LiLa4Ni in F-43m, (311) surface, no spin
functional: r²SCAN
surface energy per unit area: 0.8 J m⁻²

Sr$_3$TeS$_2$ in P$\bar{3}$m1, No. 164
functional: r2SCAN+rVV10
net magnetization: 0.0 μ_B/atom

Ba$_2$LaN$_2$ in R$\bar{3}$m, No. 166
functional: r2SCAN+rVV10
net magnetization: 0.0 μ_B/atom

PdCrO2 in R-3m
functional: r²SCAN
ρ$_{calc}$: 7.08 g/cm³
energy relative to competing phases: -24 meV per atom
atomisation energy per atom: 5.01 eV/atom
density of states at the Fermi level: 0.13 per eV per atom

K$_6$Fe$_6$SnSi$_{17}$O$_{48}$ in P1, No. 1
functional: r2SCAN+U
average volume per atom: 15 A^3/atom

Ac2MgGeO6 in Cmc21, (110) surface
functional: r²SCAN
IP: 5.4 eV

β-Ga$_2$Se$_3$ in Cc, No. 9
functional: HSE06 with spin-orbit coupling where it matters, averaged at 300 K, over all directions
HSE06 mean hole effective mass m$_h$*: 0.63 m0

ThHf2O6 in P-31m
functional: PBE0
calculated energy band gap: 7.0 eV

Hg$_2$CdZnS$_4$ in Pmm2, No. 25
functional: r²SCAN
ε$_{elec}$ from r2SCAN: 7.37

Hf$_2$Os$_3$Si in P6$_3$/mmc, No. 194
functional: r²SCAN
G: 62 GPa
Young's modulus: 173 GPa

GeSi$_2$N$_4$ in P6$_3$/m, No. 176
functional: HSE06
calculated energy band gap: 5.0 eV

CdBe$_4$Te$_5$ in Pmn2$_1$, No. 31, H interstitial
functional: r2SCAN+rVV10, against HSE06's band edges
donor CTL below the CB minimum: 1.45 eV
acceptor ionisation energy (E$_A$ − E$_V$): 0.35 eV
depth of the deepest CTL from the closest band edge: 0.35 eV
ΔE$_{form}$(H_i, q = +1) at the VBM: 1.61 eV